Calculated properties

Within PBEsol, tin silicide (SnSi<sub>9</sub>) (I-4, #82) (at the lattice parameters of GeSi<sub>9</sub>) is found to have a computed minimum direct energy gap of 1.050 eV.